Calculated properties

[MACE-MPA-0 (machine-learned potential)] Sn3P2 (space group Pn-3m): ΔE_f = 0.28 eV atom⁻¹
[GGA-PBE] HfTiN2 (space group P4/nmm): atomic volume = 10.8 Å3/atom
[PET-OMat-S (machine-learned potential)] Pb6SeS5 (space group C2/m), +1.5% biaxial strain in the (010) plane: atomic volume = 28.1 Å3/atom
[vdW-DF-cx] Co7Ti4Ge3Si3 (space group R3m), at 8 GPa: electronic density of states near the Fermi level (within about 0.4 eV) = 0.709 states/eV per atom